DFT results

We ran DFT (r2SCAN) on trigonal Ni-Cu-Al compound NiCu₉Al₂ in P-3m1, #164 (under 2.5 GPa) and found that its density of states N(E) averaged over approximately EF ± 0.4 eV is 0.349 states/eV per atom.
When hcp Ag in P6₃/mmc, #194 is calculated with MACE-MPA-0 (machine-learned potential), the Hill shear modulus is 27.51 GPa, the polycrystalline Young's modulus (Hill) is 74.02 GPa, the elastic stiffness c11 is 119.4 GPa, the elastic stiffness c12 is 69.78 GPa, the elastic stiffness c13 is 49.57 GPa and the elastic stiffness c33 is 141.8 GPa. Experimentally, Ag (Fm-3m) has a shear modulus of 29 GPa (polycrystal, cast block, average over directions, torsion). Experimentally, Ag (fcc, Fm-3m) has a Young's modulus of 82.7 GPa.
We ran DFT-PBEsol on rhombohedral Sn₂Si₃C₅ in R3m, #160 and found that its conduction-band effective mass is 0.31 m_0.
When ZnGeO3 in C2/c is calculated with DFT-PBE (remark: doubtful), the direction-averaged hole mass mh (harmonic mean) is 6.381 m_0.